Computed values

rock-salt PbSe (No. 225), interstitial Cu (Cu_i); DD-RSH-CAM (remark: a lower state may be missing; this method missed its lab check); upper limit of the stable charge-state range 1 e; lowest stable charge state 0.00 e
tetragonal rutile SnO2, substitutional Si impurity at the Sn site (Si_Sn), net spin 1 μB at charge +1 and 0 μB at charge 0; HSE06 hybrid DFT (remark: the carrier changes its orbital on the way; such barriers missed their lab check, and real ones can be far lower); Eb,n (classical, CC diagram, q = +1 before capture) 0.22 eV
C_i near the SiO2/4H-SiC(1-100) interface, 0.6 Å into the amorphous SiO2 from interface 2, bonded to 1 O + 1 Si at charge +2, bonded to 3 Si at charge -2; HSE06 hybrid DFT (remark: one site in one model); total spin magnetic moment (q = 0) 0.00 Bohr magnetons; d(C–O), shortest bond of the C atom, q = 0 1.209 Å; net atomic charge on the C atom from IAO population analysis, charge state 0 -0.14 e
interstitial H in amorphous In-Si oxide (In:Si = 5:1), 155-atom sample no. 5; HSE06 hybrid DFT (remark: a learned potential made the glass; the activation energy is too high, to judge by measurements on In-Ga-Zn oxides); activation energy for long-range migration out of the deepest trap site, charge +1 1.24 eV
HCl-covered tetragonal SrTiO3(001), TiO2-terminated, at 2.5 HCl per nm², starting from the bare surface, 1.21 nm² cell; r2SCAN+rVV10; VBM of the upper half of the slab vs. vacuum -7.61 eV; E_LUMO − E_vac for the upper half of the slab -5.14 eV
Ga-Zn-O in the amorphous phase (Ga:Zn at. ratio 2:1), O atom (bonded to 2 Ga and 1 Zn; 3.57 Å from the defect) at interstitial H (charge -1; as a hydroxyl; nearest metals Ga at 2.4 Å, Zn at 2.7 Å, Ga at 2.8 Å, Ga at 3.0 Å and Ga at 3.0 Å); HSE06 on r2SCAN geometries (remark: such values missed their lab check; a learned potential made the glass; metals trap two of the electrons); nuclear quadrupole coupling constant C_Q of ¹⁷O 4.67 MHz
bare cubic TaN(100), distorted, surface Ta atom (bonded to 5 N, and to S of the adsorbate; 0.6 Å below the adsorbate-free surface's top heavy atom) beside intact adsorbed BuSH, coverage 0.65 per nm²; r2SCAN ΔSCF on r2SCAN+rVV10 geometries (remark: its lab check passed, but had no case like this; the thin slab distorts; the surface is metastable, as it has a lower form; the slab is probably too thin, so it may be 0.4 eV off); Ta 4f7/2 core-level shift with respect to the substrate line -0.19 eV; Ta 4f7/2 XPS shift due to initial-state effects, measured from the substrate's own peak -0.29 eV; Ta 4f7/2 core-level shift from the substrate line (final-state part only) 0.10 eV
thermal ALD of Cu on Cu(111) from Cu(P(CH3)3)(acac), then O3, then H2, doses: 10 Pa for 2 s then 100 Pa for 10 s then 100 Pa for 10 s, with 5 s purges, acac: acetylacetonate; a mean-field microkinetic model on rev-vdW-DF2 (worse than guessing on published processes) (remark: this model missed its lab check; the model has no sink for the precursor's carbon, so any that stays limits growth; saturation is unsure, as dense layers rebuild the surface; unlimited, CVD-like growth from an endless supply of gas, with solid C favoured); net Cu loading per cycle at T = 100 °C 140 atoms/nm²; net Cu loading per cycle at T = 200 °C 77000 atoms/nm²; net Cu loading per cycle at T = 300 °C 1300 atoms/nm²; net Cu loading per cycle at T = 400 °C 2300 atoms/nm²
clean InP(110), surface P atom (bonded to 3 In, and to Si of the adsorbate; 0.4 Å below the adsorbate-free surface's top heavy atom) beside reacted SiHCl3 (split into Cl2HSi (on P) and Cl (on In)), coverage 0.68 per nm²; HSE06 ΔSCF on r2SCAN+rVV10 geometries (remark: its lab check passed, but had no case like this; other products may be lower); P 2p3/2 core ionization energy (relative to the vacuum level of the surface with no adsorbate, calibrated using one experimental peak) 134.06 eV; P 2p3/2 core-level shift with respect to the substrate line 0.72 eV
2H-WSe2 (P63/mmc) substitutionally doped with ruthenium to 6.7×10²⁰ cm⁻³ (4.17% of the tungsten sites), bulk layered crystal, periodic array of neutral dopants, at the undoped r2SCAN+rVV10 lattice, site symmetry mm2, no spin-orbit coupling; LAK on r2SCAN+rVV10 geometries (remark: not checked against measurements; another form is close in energy, and other methods may prefer it); v_doped/v_undoped (conduction band velocity, supercell folding corrected, at the filling level for one electron per dopant) 1.02; spectral weight retained by the unfolded CB at the energy that one electron per dopant would fill it to 60 %; Ru contribution to the conduction band at the energy reached by filling it with one electron per dopant 3.5 %; replaced-atom character of the undoped conduction band at the energy corresponding to a filling of one electron per dopant 3.2 %
indium dangling bond with two As neighbours and one O neighbour plus an added F atom, near an Al2O3/InAs(001) (In-terminated) interface, 0.5 Å into the InAs from interface 2, the lower cation-terminated (001) face of InAs against Al2O3; HSE06 hybrid DFT (remark: one site in one model; a nearby site is lower; a lower state of another sort isn't counted; the site was built around H, so may be tight; a lower structure may be missing; the passivant also bonds to other atoms; includes a wider rearrangement of the stack; not checked against measurements); F binding energy (positive if bound) relative to interstitial F 7.3 Å into InAs, Fermi level at the InAs VBM 0.95 eV; E_bind(F) w.r.t. F_i 7.3 Å into InAs, positive if bound, EF = E_midgap of InAs 1.1 eV; binding energy (bound if positive) versus interstitial F at a depth of 7.3 Å in InAs, Fermi energy at the CBM of InAs 1.1 eV
ordered Hf0.5Zr0.5O2 (No. 7), Ta–Sc complex (Ta_Hf–Sc_Hf), polar orthorhombic phase, Hf and Zr in alternate (001) planes, charge +1, spin 1/2, about C1 symmetry, nucleus: O with 2 Zr at 2.04 to 2.15 Å and 1 Hf at 2.15 Å, 2.76 Å from the atom with the most spin; HSE06 hybrid DFT; p-orbital spin population in the atom's PAW sphere 0.022 electrons
B-Ta2O5 (C2/c), As on O's site, on the 8f site with 2 Ta neighbours at a mean 1.92 Å, with the pure elements as reservoirs; HSE06 hybrid DFT (remark: not checked against measurements); midgap formation energy 2.73 eV; most stable charge state with the Fermi level at midgap 5 e; E_form at the VBM (q = +5) -9.15 eV; E_form at the VBM (q = +3) -3.24 eV; E_form at the VBM (q = -1) 11.76 eV
the reaction Si3H8* → SiH3SiHSiH3* + H* on Ru/Si-terminated CsCl-type RuSi(110) precovered with 12.3 O per nm², 0.97 nm² cell; r2SCAN+rVV10//rev-vdW-DF2 (remark: the same calculation in rev-vdW-DF2 missed its lab check on clean surfaces' barriers; the surface itself rearranges; the layer rearranges into a lower form than its reference; an adsorbed state may be short-lived; it may split as it lands; the layer has a lower arrangement that the search missed; the barrier may be too high, as the path starts above the reactants' lowest state; counts from the reactant's rearranged layer; the top may be too high, as its layer is in a higher form than the reactant's; the search may have missed a lower arrangement of the layer; may include a further rebuilding of the surface; a lower path, on which other bonds change too, may exist); activation energy (Ea) relative to the adsorbed reactant state 0.66 eV
Si, Si–Ge complex (Si_i–Ge_Si), net spin 0 μB at charge +2 and 1 μB at charge +1; HISS (remark: one charge is never the lowest (negative U); such values missed their lab check); relaxation energy in charge state +2, from the equilibrium geometry of charge state +1 0.44 eV; electron–phonon coupling strength (Huang–Rhys factor) in charge state +2, from the geometry of charge state +1 23; effective vibrational quantum ħΩ at charge +2 along the generalized coordinate Q between charge states +2 and +1 19 meV; relaxation energy in charge state +1, from the equilibrium geometry of charge state +2 0.26 eV; electron–phonon coupling strength (Huang–Rhys factor) in charge state +1, from the geometry of charge state +2 13; effective vibrational quantum ħΩ at charge +1 along the generalized coordinate Q between charge states +2 and +1 20 meV
amorphous In-Zn oxide (In:Zn = 1:5), O atom (bonded to 4 Zn; 2.49 Å from the defect) at an O vacancy (charge +2; the missing O was bonded to 1 In and 3 Zn; nearest metals Zn at 2.2 Å, In at 2.3 Å, Zn at 2.3 Å, Zn at 2.5 Å and Zn at 3.3 Å); LAK on r2SCAN geometries (remark: such values missed their lab check; a learned potential made the glass); nuclear quadrupole coupling constant C_Q of ¹⁷O 1.38 MHz